According to PBE, tetragonal Zr₂CN in P4/mmm ((001)-plane biaxial strain: +2.4%) has a near-Fermi-level density of states (DOS, window half-width ≈ 0.2 eV) of 0.263 states/eV per atom, an average vF of 7.762 10⁵ m/s, an energy difference ΔE with respect to the unstrained lattice of 22.53 meV/atom and an average in-plane stress (σxx + σyy)/2 (tensile > 0) of 11.47 GPa.
At the PBE level, tetragonal GeSi₃ in P4̄m2 (under biaxial strain of +3.6% in the (100) plane, other dimensions fixed) shows an energy difference ΔE with respect to the unstrained lattice of 32.62 meV/atom and an average in-plane stress (σxx + σyy)/2 (tensile > 0) of 6.318 GPa.
At the PBEsol level, tetragonal CsMn₂P₂ in I4/mmm ((001)-plane biaxial strain: +0.8%) shows a magnetic moment of 0.71 μB per atom.
At the PBEsol level, Sr₂MgGe₂O₇ melilite (uniaxial strain ∥ [001]: +0.5%) shows an average electron effective mass of 0.40 mₑ.